## Al(CH3CH(CH2)CH3)(Me-amd) adsorbed on Al/Ir-terminated IrAl(110), Me-amd: N,N'-dimethylacetamidinate
rev-vdW-DF2 results
minimum bond length from adsorbed-species aluminum to surface iridium: 2.44 Å
shortest Al_ads–Al_surf distance: 2.92 Å
minimum bond length from adsorbed-species nitrogen to surface aluminum: 2.13 Å
length of the longest Al-C bond within the adsorbed species: 2.44 Å
longest C–C bond in the adsorbed species: 1.53 Å
d(C–H) in the adsorbate: 1.15 Å